DFT results

1. trigonal AgCu [No. 156], -2.25% biaxial strain in the (11-20) plane, other dimensions held: PBEsol density of states N(E) averaged over approximately EF ± 0.2 eV 0.280 states/eV per atom, Fermi-surface average of vF 11.16 10⁵ m/s, mean biaxial stress (tension positive) -7.586 GPa
2. tetragonal HfSiTe [No. 129], -1.5% uniaxial strain along [110]: LDA density of states N(E) averaged over approximately EF ± 0.2 eV 0.194 states/eV per atom
3. AuInSbCl [Pmn21]: PBE+D3(BJ) density of states N(E) averaged over approximately EF ± 0.2 eV 0.372 states/eV per atom
4. rhombohedral Rh4SnAs [No. 166]: PBEsol density of states N(E) averaged over approximately EF ± 0.2 eV 0.566 states/eV per atom
5. AlB2-type HfB2, +0.8% uniaxial strain along [0001]: optB88-vdW density of states N(E) averaged over approximately EF ± 0.2 eV 0.102 states/eV per atom, strain energy per atom 0.754 meV atom⁻¹, uniaxial stress (tension positive) 3.059 GPa
6. cubic CoCu [No. 221], at 10 GPa: PBEsol density of states N(E) averaged over approximately EF ± 0.2 eV 0.785 states/eV per atom, Fermi-surface average of vF 3.467 10⁵ m/s, spin polarisation near the Fermi level -71.45 %, highest spin moment of any atom 1.368 μB, enthalpy relative to the Cmmm phase 68.97 meV atom⁻¹
7. hexagonal ZnGeN2 [No. 187]: vdW-DF-cx (remark: doubtful) density of states N(E) averaged over approximately EF ± 0.2 eV 0.331 states/eV per atom
8. TaNbN2 [P-6m2], +1.8% shear strain between [1-100] and [0001]: r2SCAN density of states N(E) averaged over approximately EF ± 0.2 eV 0.168 states/eV per atom, Fermi-surface average of vF 4.628 10⁵ m/s
9. NaCrWS4 [P2/m]: PBE density of states N(E) averaged over approximately EF ± 0.2 eV 0.272 states/eV per atom, spin polarisation near the Fermi level -46.94 %, highest spin moment of any atom 2.300 μB
10. NbTaC2 [P4/mmm]: PBE density of states N(E) averaged over approximately EF ± 0.2 eV 0.335 states/eV per atom, Fermi-surface average of vF 8.666 10⁵ m/s
11. orthorhombic W5Co [No. 65], at 7.5 GPa: PW91 density of states N(E) averaged over approximately EF ± 0.2 eV 0.887 states/eV per atom, spin polarisation near the Fermi level -17.95 %, highest spin moment of any atom 1.240 μB
12. SbB3N4 [Imm2], on the lattice of AlB3N4: r2SCAN+D3(BJ) density of states N(E) averaged over approximately EF ± 0.2 eV 0.327 states/eV per atom
13. breithauptite (NiSb): AM05 density of states N(E) averaged over approximately EF ± 0.2 eV 0.549 states/eV per atom, Fermi-surface average of vF 5.940 10⁵ m/s
14. SiSn [Cm]: PBE density of states N(E) averaged over approximately EF ± 0.2 eV 0.054 states/eV per atom
15. rhombohedral FeCo6 [No. 166]: PBEsol density of states N(E) averaged over approximately EF ± 0.2 eV 1.118 states/eV per atom, spin polarisation near the Fermi level -60.32 %, highest spin moment of any atom 2.253 μB
16. orthorhombic TaNbV2N4 [No. 25], +1% biaxial strain in the (001) plane: PW91 (remark: doubtful) density of states N(E) averaged over approximately EF ± 0.2 eV 0.114 states/eV per atom
17. Tl2InBi3 [P-3m1]: PBE+SOC density of states N(E) averaged over approximately EF ± 0.2 eV 0.505 states/eV per atom
18. hexagonal Ba3N [No. 193]: r2SCAN+D4 density of states N(E) averaged over approximately EF ± 0.2 eV 0.697 states/eV per atom
19. monoclinic NbWS4 [No. 8], +2.4% biaxial strain in the (100) plane: optB88-vdW density of states N(E) averaged over approximately EF ± 0.2 eV 0.442 states/eV per atom
20. orthorhombic Hf2W [No. 69]: SCAN density of states N(E) averaged over approximately EF ± 0.2 eV 1.306 states/eV per atom, Fermi-surface average of vF 3.644 10⁵ m/s
21. cubic GdPtHgMg [No. 216], at 4.5 GPa: r2SCAN density of states N(E) averaged over approximately EF ± 0.2 eV 0.524 states/eV per atom, spin polarisation near the Fermi level -0.52 %, highest spin moment of any atom 7.074 μB
22. CsCl-type CoSi [Pm-3m]: PBEsol density of states N(E) averaged over approximately EF ± 0.2 eV 0.894 states/eV per atom, Fermi-surface average of vF 2.425 10⁵ m/s, spin polarisation near the Fermi level -53.35 %, highest spin moment of any atom 0.473 μB
23. orthorhombic HfMnCo [No. 74]: r2SCAN (remark: not the ground state) density of states N(E) averaged over approximately EF ± 0.2 eV 0.883 states/eV per atom, spin polarisation near the Fermi level -6.94 %, highest spin moment of any atom 2.344 μB
24. PbSTe, sheet, on the lattice of SnSTe: PBE density of states N(E) averaged over approximately EF ± 0.2 eV 1.088 states/eV per atom
25. cubic Li3Ag [No. 225], +2.4% biaxial strain in the (001) plane: PBE+D3(BJ) density of states N(E) averaged over approximately EF ± 0.2 eV 0.356 states/eV per atom, Fermi-surface average of vF 7.780 10⁵ m/s, strain energy per atom 0.801 meV atom⁻¹, mean biaxial stress (tension positive) 0.265 GPa
26. hexagonal NbSiC2 [No. 186]: LAK density of states N(E) averaged over approximately EF ± 0.2 eV 0.390 states/eV per atom
27. CsCl-type AuMg: PBEsol density of states N(E) averaged over approximately EF ± 0.2 eV 0.271 states/eV per atom, Fermi-surface average of vF 13.04 10⁵ m/s, isotropically averaged Drude plasma energy 8.827 eV, ⟨ρλ⟩ (orientational average) 8.766 10⁻¹⁶ Ω m²
28. monoclinic Fe2CoPd2Ni3 [No. 12], +1.6% biaxial strain in the (010) plane: rev-vdW-DF2 density of states N(E) averaged over approximately EF ± 0.2 eV 0.763 states/eV per atom, spin polarisation near the Fermi level -62.94 %, highest spin moment of any atom 2.896 μB
29. Al4NPSb2 [R3m], at 2 GPa: revTPSS density of states N(E) averaged over approximately EF ± 0.2 eV 0.152 states/eV per atom
30. cubic Fe [No. 225]: LDA (remark: doubtful) density of states N(E) averaged over approximately EF ± 0.2 eV 1.578 states/eV per atom, Fermi-surface average of vF 4.027 10⁵ m/s
31. TaWMoP3 [P3m1]: r2SCAN density of states N(E) averaged over approximately EF ± 0.2 eV 0.420 states/eV per atom
32. trigonal PdCuIn [No. 156]: r2SCAN density of states N(E) averaged over approximately EF ± 0.2 eV 0.329 states/eV per atom